[transition-state theory on PBEsol with r²SCAN+rVV10's prefactor] a single Al adatom on Al(111) with Ag in a quarter of its top layer (remark: not checked against measurements; the added element's arrangement is assumed; only a scale, as the barrier is under 3 kT): site-to-site jump frequency per path along the easiest direction at 400 °C = 2.6e+11 s⁻¹
[DD-PBE0 on HSE06 geometries] diamond cubic Si [Fd-3m], Se on Si's site next to Zn on Si's site, charge +1, spin 1/2, about Cs symmetry, nucleus: Si with 1 Zn at 2.33 Å and 3 Si at 2.33 to 2.34 Å, 4.0 Å from the atom with the most spin (remark: probably depends on the cell's size): spin density integrated over the atom's Voronoi cell = 0.008 electrons
[harmonic transition-state theory on rev-vdW-DF2] CH₃CH₂CH₂(ads) → CH₃CHCH₂(ads) + H(ads) on Al-terminated D023-ZrAl₃(110) (remark: this method missed its lab check on barriers): log10 of the forward rate coefficient in s⁻¹ at 200 °C = 3.4, log10 of the forward rate coefficient in s⁻¹ at 300 °C = 5.1, log10 of the forward rate coefficient in s⁻¹ at 400 °C = 6.2, 300 °C reverse rate constant per site at unit coverages, log10(k/s⁻¹) = 5.5
[r²SCAN] interstitial H near the interface of amorphous Al2O3 on ZnO(11-20), 4.2 Å into the amorphous Al2O3 from interface 2, bonded to 1 O at charge +1, bonded to 1 Al at charge -1, Fermi level at the VBM of ZnO, against H2 molecules (remark: one site in one model; includes a wider rearrangement of the stack; not checked against measurements): E_f (q = -1) = 2.87 eV
[PBEsol on r²SCAN+rVV10 geometries] a free-standing (101) film of 6 cation layers cut from tetragonal (P42/nmc) HfO2, indexed on a 3.6 × 3.6 × 5.2 Å cell, bare, doped with 2 Lu for Hf and 1 O vacancy per 45 Å² cell, dopants in the outermost cation layer (remark: the same calculation in r2SCAN+rVV10 missed its lab check; the doped film is only metastable; includes the doped film's leaving its phase with the dopants in the middle): segregation energy of lutetium relative to the middle of the film, negative if favourable = 0.005 eV per Lu
[harmonic transition-state theory on rev-vdW-DF2] reaction Mo((CH3)3CN)2(N(CH3)2)2* → Mo((CH3)3CN)2(CH3NCH2)(N(CH3)2)* + H* on Si-terminated tetragonal MoSi2(112) precovered with 3.6 I per nm², 1.65 nm² cell (remark: this method missed its lab check on clean surfaces' barriers; may be too fast, as any rise to the separated fragments isn't counted): log10 of the forward rate coefficient in s⁻¹ at 200 °C = -2.6, log10 of the forward rate coefficient in s⁻¹ at 300 °C = 0.2, log10 of the forward rate coefficient in s⁻¹ at 400 °C = 2.1
[r²SCAN ΔSCF] corundum (Al₂O₃), F–Ca complex (F_O–Ca_Al), charge -2, atom: Ca with 5 O at 2.11 to 2.42 Å and 1 F at 2.18 Å, part of the defect (remark: such values missed their lab check, which had only other elements): Ca 2p core-level binding energy shift relative to substitutional Ca on the Al site in charge state -1 = -0.70 eV, initial-state Ca 2p binding-energy shift with respect to the Ca_Al defect with charge -1 = -0.10 eV, final-state component of the Ca 2p CLS (vs. Ca_Al with q = -1) = -0.60 eV
[B3LYP-D4/C-PCM] fifth transition state in the aqueous cleavage of the Si-N bond of Si(NH2)3-NH2 (a cluster model of silicon nitride) by H3PO4, 4 further explicit waters, etchant at 1 mol/L, associative path; at this point: H transfer: Si-N bond distance (bond to the leaving group) = 1.990 Å, imaginary-mode frequency νi (magnitude) = 213 cm^-1